Simulation summary

Task: estimate the DFT (PBE) result for an atomically thin sheet of GeSe (biaxial in-plane strain ε = -3%).
Answer: elastic strain energy 15.89 meV/atom and mean in-plane stress (σ_xx + σ_yy)/2 (negative in compression) -2.043 N/m

Task: estimate the DFT (PBE) result for K3Li3PAs (R3m) (+0.8% isotropic strain within the (0001) plane).
Answer: computed VBM–CBM gap 1.1 eV

Q: What does GFN1-xTB (tight binding) give for SnSi5Ge6 (Pmm2) (uniaxial [100] strain of -0.5%)?
A: The V/N is 24 Å^3/atom.

Q: What does PBE+D3(BJ) give for TaMoS2Se2 (P-6m2) (+1.2% isotropic strain within the (0001) plane)?
A: The strain perpendicular to the (0001) plane is -0.358 %.